First-principles data

Experimentally, HfN (Fm-3m) has a work function of 3.7 eV.
Q: What does r2SCAN give for a (001)-oriented rock-salt HfN surface (Fm-3m, cubic) (11.4 Å film)?
A: The workfunction is 2.15 eV.

Q: What does PBE give for the (100) surface of AuGa (Pnma) (12.4 Å film)?
A: The workfunction is 4.42 eV.

Task: estimate the PBEsol result for the (111) surface of L12 La3In (Pm-3m) (8.8 Å film).
Answer: workfunction 2.51 eV

In the lab, Pt2Si (I4/mmm) shows a work function of 5.6 eV.
Task: estimate the PBEsol result for the (10-10) surface of Pt2Si (P-62m) (11.2 Å film).
Answer: workfunction 5.20 eV